First-principles data

| Compound | Space group | System | Method | Result |
|---|---|---|---|---|
| Nb5CrMn4(101) surface | P4/mmm | t_film = 11.9 Å | r2SCAN | calculated band gap 0.00 eV |
| zinc titanium nitride | I-42d | neutral Ti monovacancy, 40-site supercell | r2SCAN+rVV10 | net spin moment of the cell 4 μB; largest spin moment on one atom 0.637 μB |
| NbAu3 | P4/mmm | - | r2SCAN | density of states within about 0.4 eV of the Fermi level 0.515 states/eV per atom |
| TiNbAlN | P-6m2 | - | rMS-RPBEl | density of states within about 0.4 eV of the Fermi level 0.435 states/eV per atom |